Simulation summary

| formula | system | functional | remark | result |
|---|---|---|---|---|
| rearranged form of amorphous HfO2 with F, then modified (added HF: 0.8 per nm²) | recoil ejection of H from the surface, H atom 2.64 Å below the topmost atom, with 1 H-O bond to the surface, 7.959 eV recoil along the outward surface normal, 1.19 nm² cell, 0 K, single trajectory | r2SCAN molecular dynamics | a learned potential made the glass | force pulling the H back (at 1.39 fs) 1.56 eV/Å; force pulling the H back (at 2.85 fs) 4.48 eV/Å; force pulling the H back (at 4.53 fs) 4.27 eV/Å; force pulling the H back (at 6.55 fs) 2.24 eV/Å; force pulling the H back (at 9.23 fs) 1.07 eV/Å; force pulling the H back (at 12.5 fs) 0.82 eV/Å |
| initially bare Cu(111), then modified (added H: 13.7 per nm²) | recoil ejection of H from the surface, kick along the outward normal to the H atom, which has 3 H-Cu bonds to the surface and is outermost, 0.66 nm² cell at 0 K, one trajectory after a recoil of 2.76 eV | r2SCAN molecular dynamics | - | force pulling the H back (at 2.42 fs) 1.80 eV/Å; force pulling the H back (at 5.38 fs) 1.98 eV/Å; force pulling the H back (at 9.9 fs) 0.74 eV/Å; force pulling the H back (at 15.62 fs) 0.31 eV/Å |
| Si(100)-(2×1), with one H on each dimer atom, then modified (added HF: 5.1 per nm²) | recoil ejection of H from the surface, kick along the outward normal to the H atom, which has 1 H-Si bond to the surface and is outermost, 1.18 nm² cell at 0 K, one trajectory after a recoil of 4.345 eV | r2SCAN molecular dynamics | - | force pulling the H back (at 1.93 fs) 2.73 eV/Å; force pulling the H back (at 4.25 fs) 2.80 eV/Å; force pulling the H back (at 7.39 fs) 1.34 eV/Å; force pulling the H back (at 12.28 fs) 0.57 eV/Å; force pulling the H back (at 18.38 fs) 0.21 eV/Å |